DFT results

r2SCAN run on Ge3Ni5 (space group P6_3/mcm, no. 193), neutral v_Ni defect (5-fold site), 32-atom cell finished: average outward displacement of the defect's nearest neighbors = -0.075 Å, maximum change in position of a host atom = 0.187 Å
r2SCAN run on CrNi5Rh2 (space group Pbam, no. 55), neutral Cr_Ni defect (site 2 of 3), 32-atom cell finished: average outward displacement of the defect's nearest neighbors = -0.013 Å, maximum change in position of a host atom = 0.047 Å